monoclinic As2Se3 (C2/m, #12), Ru_As center, on the 4i site with 6 Se neighbours at a mean 2.68 Å by r2SCAN+rVV10 => Ru–Se nearest-neighbour bond length for charge -3 2.43 Å, off-centre displacement of the Ru atom at charge -3 0.26 Å
zinc-blende ZnSe (F-43m), Ru on Zn's site by DD-RSH-CAM => Ru–Se nearest-neighbour bond length for charge -1 2.50 Å, off-centre displacement of the Ru atom at charge -1 0.00 Å
alpha-GeSe, Ru_Ge center by DD-RSH-CAM => Ru–Se nearest-neighbour bond length for charge 0 2.49 Å, off-centre displacement of the Ru atom at charge 0 1.00 Å, Ru–Ge nearest-neighbour bond length for charge -1 2.48 Å, off-centre displacement of the Ru atom at charge -1 1.02 Å, Ru–Ge nearest-neighbour bond length for charge -2 2.41 Å, off-centre displacement of the Ru atom at charge -2 1.05 Å
cadmoselite (CdSe), Ru_i center by r2SCAN+rVV10 => Ru–Se nearest-neighbour bond length for charge +2 2.69 Å, Ru–Se nearest-neighbour bond length for charge +1 2.85 Å, Ru–Se nearest-neighbour bond length for charge 0 2.55 Å
2H-MoSe2 (P63/mmc), interstitial Ru by r2SCAN+rVV10 => Ru–Se nearest-neighbour bond length for charge +2 2.49 Å